Computed values

BaLaAlO4 (P2_12_12_1, No. 19) | BSE on r2SCAN | linear dichroism of the O K edge: 1.11 Mb | depth of the O K edge's first peak under the conduction band by the Bethe-Salpeter equation: -1.0 eV